Calculated properties

V4TiSSe9 [No. 156] by r²SCAN+rVV10 -> total magnetic moment per atom 0.28 μB/atom
CuTePSe [No. 160], on the lattice of CuTeAsSe by GGA-PBEsol -> calculated Eg (direct) 0.195 eV
Zr4SnS10 [No. 12] by r²SCAN+D3(BJ) -> atomic volume 22.8 Å3/atom
Au3Bi [No. 139] by r²SCAN -> density of states within about 0.2 eV of the Fermi energy 0.379 states/eV per atom, mean magnitude of the group velocity on the Fermi surface 7.459 10⁵ m/s
1T-chromium disulfide by r²SCAN+rVV10 -> total magnetic moment per atom 0.71 μB/atom
Hf3TiSe8, sheet by HSE06 -> calculated band gap 0.93 eV
Nb5Mo [No. 65], at 16 GPa by r²SCAN -> unit-cell parameter a 4.515 Å, lattice parameter b 13.58 Å, c-axis lattice parameter 3.185 Å, mass per unit volume 9.534 g/cm³, mean nearest-neighbour (NN) spacing 2.743 Å, Nb-site bond length averaged over the 14 nearest neighbours 2.951 Å
Cr2Ir [No. 227], -0.5% biaxial strain in the (001) plane by TM -> atomic volume 12.0 Å3/atom
TaW2Al [No. 225] by BEEF-vdW -> atomic volume 16.4 Å3/atom
Ba2CoNi3P8 [P-4m2] by r²SCAN -> atomic volume 17.4 Å3/atom
CdH12TeO9 [R3] by GGA-PBEsol -> mass per unit volume 3.132 g/cm³, mean nearest-neighbour (NN) spacing 1.181 Å, unit-cell parameter a 9.146 Å, c-axis lattice parameter 8.697 Å, Cd-site bond length averaged over the 6 nearest neighbours 2.305 Å
Fe2In3 [No. 164] by AM05 -> density of states within about 0.2 eV of the Fermi energy 0.567 states/eV per atom, spin polarization around the Fermi energy -48.34 %, largest on-site spin moment 2.214 Bohr magnetons
Pt3PdSe8 [No. 166] by HSE06+D3(BJ) -> calculated band gap 0.00 eV
CaGaNO [No. 29] by HSE06 -> calculated Eg (direct) 3.051 eV, median of the optical transition energies 8.876 eV
HfWV2C4 [No. 12] by GGA-PBEsol (remark: without LO-TO splitting) -> top zone-centre optical mode 707 cm-1
Pt5Cu2Al7 [No. 65], -1.6% biaxial strain in the (001) plane by SOGGA -> density of states within about 0.4 eV of the Fermi energy 0.244 states/eV per atom, average in-plane stress (tensile positive) -2.856 GPa
Co3Fe2Pt [No. 156] by HISS -> total magnetic moment per atom 2.11 μB/atom
Sb4Se3 [No. 166] by r²SCAN+rVV10 -> calculated band gap 0.00 eV
Ba3ScCo2O9 [No. 164] by BEEF-vdW -> total magnetic moment per atom 0.21 μB/atom
platinum monoboride [No. 141] by HSE06 -> calculated band gap 0.00 eV
WRu2Al6 [No. 69] by GGA-PBEsol -> density of states within about 0.2 eV of the Fermi energy 0.731 states/eV per atom
Au2SnSb [No. 227] by PET-OMAD-S (machine-learned potential) -> bulk modulus B 90 GPa
Ni3Ag6InSb [No. 8] by LDA -> density of states within about 0.4 eV of the Fermi energy 0.530 states/eV per atom
GeC2N2Se2 [No. 2] by rev-vdW-DF2 (remark: doubtful) -> mh* (harmonic average over directions) 0.816 m0